* non-crystalline Ga2O3, O atom (bonded to 3 Ga; 3.52 Å from the defect) at interstitial H (charge -1; as a hydroxyl; nearest metals Ga at 2.4 Å, Ga at 2.4 Å, Ga at 2.6 Å, Ga at 2.6 Å and Ga at 2.6 Å): r2SCAN (remark: such values missed their lab check; a learned potential made the glass; metals trap two of the electrons; includes a lasting rearrangement of the glass) NQCC C_Q for ¹⁷O 6.74 MHz, electric field gradient asymmetry parameter 0.27
* AlF3 bulk phase (R-3c), etch reaction AlF3(s) + Htfac(g) → AlF2(tfac)(g) + HF(g) (tfac = trifluoroacetylacetonate): RPBE//r²SCAN+rVV10 (remark: only r2SCAN+rVV10 has a lab check's verdict) energy change of the overall reaction per etched atom 1.08 eV
* ordered Hf0.5Zr0.5O2 (Pc), Si_{Hf} center, polar orthorhombic phase, Hf and Zr in alternate (001) planes, charge -1, C1 symmetry, local vibrational mode: the only one, mainly a stretch of O-Si: r2SCAN (remark: its lab check passed, but had no case like this) harmonic frequency ω 834 1/cm, harmonic frequency with the defect's ²⁸Si replaced by ³⁰Si 828 1/cm, ¹⁸O-labelled mode wavenumber in the harmonic approximation (label replacing one ¹⁶O at 1.67 Å from the Si of the defect) 806 1/cm
* defect complex of an oxygen vacancy and an added hydrogen atom near the a-La2O3/a-SiO2 heterointerface, 3.1 Å from interface 1 on the amorphous La2O3 side: r2SCAN (remark: one site in one model; shallow levels aren't counted; the passivant doesn't stay bonded at the defect; includes a wider rearrangement of the stack) equilibrium trap charge state with E_F at E_v of a-La2O3 3 e, stable charge state at the CBM of amorphous La2O3 -1 e
* hexagonal AlV2C (P6_3/mmc), Nb_{Al} center: r2SCAN Nb magnetic moment 0 μ_B, V_rel 4.1 Å³, minimum Nb-V distance 2.75 Å, minimum Nb-Al distance 2.88 Å
* intermediate complex in the gas-phase protolytic reaction between PtF6 and CH3CH2OH forming Pt(CH3CH2O)F5 and HF, triplet, whose only reacting bonds are the old Pt-F and the new H-F: ωB97X-D3(BJ) r(Pt–F) of the scissile bond 2.14 Å, Pt–F Mayer BO (bond cleaved in the reaction) 0.32, r(H–O) of the scissile bond 3.58 Å, H–O Mayer BO (bond cleaved in the reaction) 0.00, r(Pt–O) for the bond made in the reaction 3.53 Å, Mayer bond index of the Pt-O bond that the reaction creates 0.03
* reaction Rh(cod)(Cp)* + O* → Rh(cyclo[CCHCHCHCH])(cod)* + OH* on Rh(111), cod: 1,5-cyclooctadiene: harmonic transition-state theory on RPBE//rev-vdW-DF2 (remark: an adsorbate's ring lies on the surface, and has nearly left its metal) base-10 logarithm of the per-site reverse rate constant in s⁻¹ at 300 °C and unit coverages -3.2
* H interstitial near the amorphous Al2O3/bixbyite In2O3(001) interface, on the a-Al2O3 side, 0.6 Å from interface 2, bonds: 1 O at charge +1, 2 Al at charge -1: r2SCAN (remark: one site in one model; shallow levels aren't counted) charge state stable throughout the bixbyite In2O3 bandgap 1 e